Relaxed structures from a DFT study of these cases:
- the reaction Sc(HCOO)2* + F* + HCOOH(g) → Sc(HCOO)3* + HF(g) at a top Sc atom (originally bonded to 6 F) on ScF3(100) at its sixfold site
- the reaction Sc(HCOO)3* → Sc vacancy + Sc(HCOO)3(g) at a top Sc atom (originally bonded to 6 F) on ScF3(100) at its sixfold site
- the reaction Sc* + 3 F* → Sc vacancy + ScF3(g) at a top Sc atom (originally bonded to 6 F) on ScF3(100) at its sixfold site
- the reaction Sc* + 3 F* + 3 HCOOH(g) → Sc vacancy + Sc(HCOO)3(g) + 3 HF(g) at a top Sc atom (originally bonded to 6 F) on ScF3(100) at its sixfold site
- the etch reaction ScF3(s) + 3 HCOOH(g) → Sc(HCOO)3(g) + 3 HF(g) of bulk ScF3 (Pm-3m)
- a top Sc atom (originally bonded to 6 F) carrying 2 HCOO (the surface has 2 F fewer) on ScF3(100) at its sixfold site
- a top Sc atom (originally bonded to 6 F) carrying 3 HCOO (the surface has 3 F fewer) on ScF3(100) at its sixfold site

They can include metastable forms and reference structures, such as a clean host or a free molecule. Learned potentials proposed many of the starting structures, and made any amorphous part.

A slab (C3F87H3O6Sc30), relaxed in r2SCAN+rVV10 with the first 35 atoms held:
129
Lattice="12.7155 0 0 0 12.7155 0 0 0 32.5" pbc="T T F"
F 8.837 1.39 6.002
F 1.21 3.934 6.002
F 6.298 6.477 6
F 11.379 9.02 6.001
F 3.749 11.561 6.002
Sc 8.912 1.263 7.825
Sc 1.282 3.806 7.824
Sc 6.368 6.349 7.822
Sc 11.455 8.892 7.823
Sc 3.825 11.435 7.824
F 10.866 0.598 7.906
F 0.639 1.844 7.917
F 3.237 3.141 7.907
F 5.725 4.387 7.915
F 8.323 5.684 7.906
F 10.812 6.931 7.918
F 0.694 8.227 7.903
F 3.183 9.474 7.919
F 5.78 10.771 7.904
F 8.268 12.017 7.918
F 4.487 0.663 8.087
F 6.963 1.904 8.101
F 9.573 3.205 8.089
F 12.049 4.447 8.099
F 1.943 5.748 8.091
F 4.419 6.989 8.096
F 7.029 8.292 8.088
F 9.506 9.533 8.1
F 12.117 10.835 8.087
F 1.877 12.076 8.102
Sc 0.005 0.001 8.293
Sc 5.091 2.544 8.293
Sc 10.177 5.087 8.293
Sc 2.548 7.63 8.292
Sc 7.634 10.173 8.293
F 9.013 1.148 10.01
F 1.339 3.709 9.995
F 6.438 6.294 9.973
F 11.618 8.803 9.954
F 3.854 11.354 9.989
F 12.592 0.097 10.217
F 4.95 2.676 10.194
F 10.081 5.183 10.207
F 2.441 7.767 10.205
F 7.541 10.285 10.203
F 9.526 9.524 11.708
F 6.978 1.878 11.872
Sc 6.35 6.353 11.924
Sc 11.425 8.904 11.89
Sc 8.901 1.265 11.986
Sc 1.28 3.811 11.963
F 12.066 4.433 12.025
F 1.877 5.738 12.015
F 4.429 6.973 11.99
F 5.75 10.826 12.043
Sc 3.826 11.441 11.97
F 1.886 12.045 11.951
F 4.435 0.655 12.056
F 9.531 3.189 12.078
F 5.752 4.451 12.093
F 10.831 6.994 12.099
F 6.949 8.278 12.117
F 12.047 10.82 12.132
F 0.656 1.897 12.161
Sc 5.105 2.541 12.238
F 3.192 3.205 12.239
F 8.26 5.758 12.197
Sc 2.53 7.635 12.249
F 3.21 9.523 12.201
Sc 7.649 10.161 12.24
F 8.297 12.052 12.249
Sc 0.018 -0.001 12.258
F 10.821 0.646 12.306
Sc 10.172 5.091 12.263
F 0.621 8.305 12.251
F 8.63 1.403 14.003
F 1.183 3.89 14.024
F 6.24 6.358 14.016
F 11.201 8.933 13.968
F 3.751 11.554 14.016
F 8.457 9.73 14.053
F 5.342 2.571 14.177
F 10.208 5.158 14.222
F 2.608 7.454 14.202
F 0.331 12.657 14.245
F 6.217 10.626 14.602
F 10.839 0.748 15.483
F 3.665 9.463 15.708
F 3.214 3.202 15.816
Sc 4.621 11.226 15.797
F 4.788 0.489 15.882
Sc 6.366 6.31 15.925
Sc 11.419 8.869 15.862
Sc 7.74 10.107 15.879
F 8.419 11.99 15.909
Sc 8.927 1.268 15.971
Sc 1.399 4.023 15.979
F 0.634 8.425 15.969
F 9.573 3.156 16.086
F 12.173 4.479 16.131
F 7.033 8.209 16.145
F 11.866 10.792 16.13
F 8.25 5.758 16.216
Sc 12.539 12.7 16.206
Sc 5.116 2.478 16.275
F 5.79 4.453 16.288
Sc 10.214 5.055 16.348
F 1.975 5.858 16.334
F 10.887 7.025 16.254
Sc 2.646 7.805 16.276
F 7.08 1.895 16.391
F 4.545 6.947 16.402
F 9.572 9.442 16.524
O 0.685 1.91 16.665
O 1.577 11.933 16.923
F 6.214 10.716 17.029
O 3.599 11.373 17.633
C 2.395 11.602 17.83
O 9.531 0.89 17.943
C 0.999 2.293 17.86
F 4.63 2.332 18.046
F 2.453 8.332 18.031
O 11.639 0.139 18.09
O 1.414 3.441 18.058
F 10.223 4.995 18.187
C 10.528 0.488 18.578
H 0.886 1.582 18.686
H 2.016 11.512 18.858
H 10.435 0.432 19.672

A slab (C3F87H3O6Sc30), relaxed in r2SCAN+rVV10 with the first 35 atoms held:
129
Lattice="12.7155 0 0 0 12.7155 0 0 0 32.5" pbc="T T F"
F 8.837 1.39 6.002
F 1.21 3.934 6.002
F 6.298 6.477 6
F 11.379 9.02 6.001
F 3.749 11.561 6.002
Sc 8.912 1.263 7.825
Sc 1.282 3.806 7.824
Sc 6.368 6.349 7.822
Sc 11.455 8.892 7.823
Sc 3.825 11.435 7.824
F 10.866 0.598 7.906
F 0.639 1.844 7.917
F 3.237 3.141 7.907
F 5.725 4.387 7.915
F 8.323 5.684 7.906
F 10.812 6.931 7.918
F 0.694 8.227 7.903
F 3.183 9.474 7.919
F 5.78 10.771 7.904
F 8.268 12.017 7.918
F 4.487 0.663 8.087
F 6.963 1.904 8.101
F 9.573 3.205 8.089
F 12.049 4.447 8.099
F 1.943 5.748 8.091
F 4.419 6.989 8.096
F 7.029 8.292 8.088
F 9.506 9.533 8.1
F 12.117 10.835 8.087
F 1.877 12.076 8.102
Sc 0.005 0.001 8.293
Sc 5.091 2.544 8.293
Sc 10.177 5.087 8.293
Sc 2.548 7.63 8.292
Sc 7.634 10.173 8.293
F 9.004 1.107 9.97
F 1.312 3.66 9.999
F 6.446 6.288 9.967
F 11.572 8.735 9.994
F 3.846 11.36 9.997
F 12.619 0.198 10.208
F 4.978 2.644 10.199
F 10.118 5.253 10.208
F 2.442 7.823 10.195
F 7.551 10.31 10.201
F 9.523 9.521 11.739
Sc 8.904 1.266 11.911
F 6.991 1.88 11.906
F 1.898 5.738 11.856
Sc 6.344 6.348 11.918
F 4.438 6.984 11.947
F 12.068 10.828 11.915
F 9.526 3.181 11.957
Sc 1.279 3.817 11.976
F 12.056 4.434 12.045
Sc 11.431 8.91 11.953
Sc 3.819 11.425 11.981
F 1.893 12.086 11.991
F 4.462 0.633 12.089
F 5.736 4.444 12.085
F 6.961 8.272 12.123
F 5.746 10.811 12.054
Sc 5.096 2.532 12.245
F 3.185 3.163 12.22
F 8.253 5.743 12.172
Sc 2.528 7.614 12.238
F 3.188 9.516 12.197
Sc 7.649 10.161 12.229
Sc 0.006 12.707 12.236
F 10.801 0.644 12.275
F 0.634 1.903 12.296
Sc 10.164 5.087 12.262
F 10.804 7.007 12.296
F 0.616 8.271 12.286
F 8.276 12.078 12.265
F 8.749 1.457 13.982
F 1.317 4.164 13.978
F 6.227 6.326 14.009
F 11.296 9.211 14.03
F 3.717 11.499 14.023
F 8.419 9.814 14.057
F 5.368 2.565 14.185
F 10.059 4.912 14.211
F 2.7 7.373 14.175
F 0.011 12.35 14.212
F 6.148 10.579 14.64
F 0.549 2.003 15.4
F 4.893 0.43 15.825
F 0.642 8.311 15.8
F 3.538 9.445 15.832
Sc 4.55 11.167 15.82
Sc 8.861 1.262 15.876
F 3.174 3.059 15.866
Sc 1.314 3.844 15.946
Sc 6.338 6.26 15.92
Sc 7.687 10.081 15.895
F 12.121 4.498 16.047
F 10.748 7.002 16.011
Sc 11.44 8.825 15.96
F 8.284 12.046 16.038
Sc 0.034 0.244 16.141
F 10.728 0.575 16.109
F 7.078 8.151 16.117
F 8.197 5.641 16.225
Sc 5.074 2.422 16.276
F 9.602 3.045 16.291
F 5.725 4.409 16.291
Sc 10.189 5.026 16.327
F 1.986 5.697 16.34
Sc 2.584 7.661 16.263
F 7.103 1.909 16.444
F 4.548 6.932 16.414
F 9.573 9.558 16.436
O 1.957 12.36 16.605
O 12.177 10.931 16.73
F 6.148 10.606 17.057
O 3.69 11.569 17.725
C 2.597 12.151 17.688
O 1.029 3.117 17.89
C 12.201 10.389 17.899
O 0.007 1.127 18.028
F 2.323 8.135 18.022
F 4.669 2.197 18.06
O 11.846 9.213 18.053
F 10.253 5.09 18.164
C 0.448 2.209 18.518
H 2.158 12.506 18.631
H 12.534 10.991 18.755
H 0.308 2.352 19.598

A slab (C3F87H3O6Sc30), relaxed in r2SCAN+rVV10 with the first 35 atoms held:
129
Lattice="12.7155 0 0 0 12.7155 0 0 0 32.5" pbc="T T F"
F 8.837 1.39 6.002
F 1.21 3.934 6.002
F 6.298 6.477 6
F 11.379 9.02 6.001
F 3.749 11.561 6.002
Sc 8.912 1.263 7.825
Sc 1.282 3.806 7.824
Sc 6.368 6.349 7.822
Sc 11.455 8.892 7.823
Sc 3.825 11.435 7.824
F 10.866 0.598 7.906
F 0.639 1.844 7.917
F 3.237 3.141 7.907
F 5.725 4.387 7.915
F 8.323 5.684 7.906
F 10.812 6.931 7.918
F 0.694 8.227 7.903
F 3.183 9.474 7.919
F 5.78 10.771 7.904
F 8.268 12.017 7.918
F 4.487 0.663 8.087
F 6.963 1.904 8.101
F 9.573 3.205 8.089
F 12.049 4.447 8.099
F 1.943 5.748 8.091
F 4.419 6.989 8.096
F 7.029 8.292 8.088
F 9.506 9.533 8.1
F 12.117 10.835 8.087
F 1.877 12.076 8.102
Sc 0.005 0.001 8.293
Sc 5.091 2.544 8.293
Sc 10.177 5.087 8.293
Sc 2.548 7.63 8.292
Sc 7.634 10.173 8.293
F 8.957 1.139 9.991
F 1.326 3.664 10
F 6.435 6.199 9.964
F 11.511 8.758 9.993
F 3.84 11.31 9.962
F 0 0.18 10.21
F 5.03 2.713 10.205
F 10.081 5.259 10.203
F 2.459 7.828 10.198
F 7.597 10.326 10.202
F 4.458 0.634 11.92
F 1.933 5.727 11.911
Sc 6.36 6.344 11.913
F 4.457 7.004 11.907
F 7.021 8.25 11.928
F 12.123 10.81 11.881
Sc 3.832 11.43 11.908
Sc 8.903 1.257 11.958
F 6.992 1.898 12.021
F 9.534 3.176 11.981
Sc 1.267 3.813 11.977
F 12.056 4.436 11.964
Sc 11.467 8.895 11.96
F 9.548 9.536 12.025
F 5.725 10.779 12.12
F 1.918 12.082 12.112
F 10.816 0.613 12.157
F 3.167 3.155 12.228
F 5.714 4.453 12.242
F 8.248 5.712 12.211
Sc 2.561 7.611 12.246
F 0.646 8.242 12.247
F 3.178 9.547 12.236
F 8.263 12.067 12.242
Sc 0 12.699 12.238
F 0.637 1.892 12.303
Sc 5.082 2.531 12.257
Sc 10.17 5.078 12.255
F 10.816 7.001 12.258
Sc 7.641 10.147 12.252
F 8.935 1.371 14.019
F 1.179 4.135 13.985
F 6.237 6.574 13.983
F 11.438 9.181 14.006
F 3.935 11.622 13.965
F 5.177 2.34 14.201
F 10.157 4.958 14.2
F 2.766 7.429 14.187
F 7.571 9.931 14.199
F 12.572 12.358 14.221
F 0.467 1.952 15.455
F 3.06 3.061 15.782
F 0.624 8.174 15.76
F 8.177 12.083 15.829
Sc 6.313 6.377 15.892
Sc 11.449 8.774 15.938
Sc 3.905 11.426 15.862
Sc 8.698 1.282 15.975
Sc 1.21 3.825 15.958
F 10.697 6.985 16.045
F 3.164 9.597 15.969
F 9.548 3.064 16.149
F 5.606 4.521 16.057
F 8.134 5.631 16.1
F 9.661 9.631 16.098
F 2.041 12.144 16.12
Sc 0.155 0.131 16.158
F 12.059 4.481 16.197
F 5.701 10.714 16.232
F 4.5 0.542 16.326
F 6.919 1.982 16.301
Sc 4.944 2.575 16.31
Sc 10.103 5.018 16.328
F 1.954 5.658 16.321
Sc 2.53 7.62 16.291
Sc 7.69 10.14 16.316
F 4.512 7.047 16.4
F 7.065 8.169 16.353
O 10.819 0.513 16.664
O 12.37 10.825 16.755
C 10.324 0.526 17.86
O 1.194 3.025 17.9
C 12.385 10.232 17.9
O 0.609 0.868 18.041
O 11.882 9.108 18.027
O 9.161 0.896 18.052
F 4.665 2.736 18.121
F 2.256 8.053 18.061
F 7.874 10.415 18.123
F 10.031 5.043 18.162
C 1.017 1.968 18.53
H 10.959 0.213 18.696
H 0.14 10.741 18.751
H 1.222 1.976 19.608

A slab (C3F87H3O6Sc30), relaxed in r2SCAN+rVV10 with the first 35 atoms held:
129
Lattice="12.7155 0 0 0 12.7155 0 0 0 32.5" pbc="T T F"
F 8.837 1.39 6.002
F 1.21 3.934 6.002
F 6.298 6.477 6
F 11.379 9.02 6.001
F 3.749 11.561 6.002
Sc 8.912 1.263 7.825
Sc 1.282 3.806 7.824
Sc 6.368 6.349 7.822
Sc 11.455 8.892 7.823
Sc 3.825 11.435 7.824
F 10.866 0.598 7.906
F 0.639 1.844 7.917
F 3.237 3.141 7.907
F 5.725 4.387 7.915
F 8.323 5.684 7.906
F 10.812 6.931 7.918
F 0.694 8.227 7.903
F 3.183 9.474 7.919
F 5.78 10.771 7.904
F 8.268 12.017 7.918
F 4.487 0.663 8.087
F 6.963 1.904 8.101
F 9.573 3.205 8.089
F 12.049 4.447 8.099
F 1.943 5.748 8.091
F 4.419 6.989 8.096
F 7.029 8.292 8.088
F 9.506 9.533 8.1
F 12.117 10.835 8.087
F 1.877 12.076 8.102
Sc 0.005 0.001 8.293
Sc 5.091 2.544 8.293
Sc 10.177 5.087 8.293
Sc 2.548 7.63 8.292
Sc 7.634 10.173 8.293
F 8.92 1.178 9.996
F 1.318 3.714 9.997
F 6.411 6.24 9.967
F 11.528 8.834 9.963
F 3.807 11.357 9.999
F 0.018 0.045 10.22
F 5.048 2.695 10.205
F 10.093 5.174 10.205
F 2.473 7.758 10.207
F 7.637 10.302 10.2
Sc 6.355 6.359 11.918
Sc 11.445 8.889 11.91
F 4.365 0.689 11.975
F 10.834 0.693 12.03
Sc 8.898 1.26 11.968
Sc 1.265 3.816 11.966
F 12.036 4.376 12.045
F 1.826 5.752 12.031
F 4.422 6.938 12.007
F 6.941 8.285 11.96
F 9.522 9.48 12.02
F 5.759 10.858 12.044
Sc 3.827 11.451 11.979
F 6.967 1.838 12.08
F 9.459 3.203 12.067
F 10.879 6.966 12.089
F 12.026 10.826 12.133
F 0.708 1.875 12.168
F 3.193 3.264 12.196
F 5.786 4.446 12.19
F 8.272 5.792 12.165
F 0.65 8.337 12.19
F 3.231 9.526 12.219
F 1.872 12.016 12.223
F 8.33 12.052 12.233
Sc 12.704 0.009 12.26
Sc 5.081 2.55 12.263
Sc 10.159 5.083 12.262
Sc 2.543 7.633 12.264
Sc 7.626 10.162 12.259
F 9.016 1.306 14.034
F 1.17 3.855 14.031
F 6.321 6.519 13.999
F 11.339 8.853 13.973
F 4.08 11.562 13.985
F 5.162 2.517 14.211
F 10.141 5.132 14.219
F 2.58 7.459 14.211
F 7.602 9.965 14.212
F 12.405 0.147 14.255
F 1.966 12.239 15.478
F 3.075 9.644 15.769
F 3.094 3.163 15.925
Sc 6.349 6.403 15.915
Sc 11.41 8.815 15.876
F 8.205 12.097 15.873
Sc 8.775 1.281 15.996
Sc 1.304 4.013 15.995
Sc 3.834 11.496 15.959
F 9.662 3.059 16.089
F 12.105 4.523 16.074
F 0.552 8.172 16.095
F 12.173 10.662 16.13
F 4.506 0.642 16.183
F 7 2.031 16.244
F 5.627 4.577 16.165
F 8.168 5.64 16.202
F 9.623 9.586 16.191
F 5.666 10.728 16.243
Sc 0.156 12.551 16.196
Sc 5.013 2.604 16.334
Sc 10.137 5.033 16.349
F 2.015 5.788 16.326
F 10.718 7.021 16.287
F 4.535 7.125 16.294
Sc 2.577 7.773 16.32
Sc 7.629 10.181 16.343
F 7.087 8.188 16.376
O 0.629 1.864 16.731
O 10.864 0.386 16.783
C 0.794 2.337 17.924
O 3.059 11.489 17.907
C 10.318 0.446 17.95
O 9.187 0.928 18.09
O 1.162 3.504 18.09
F 2.497 8.162 18.119
F 7.857 10.43 18.149
O 0.893 12.037 18.064
F 4.797 2.665 18.158
F 10.186 4.9 18.181
C 1.993 11.611 18.538
H 10.875 0.059 18.814
H 0.604 1.679 18.78
H 1.996 11.339 19.601
